Crystal	Symmetry	Method	ΔH$_f$ [eV per atom]
CoBeP	Pnma	r²SCAN	-0.23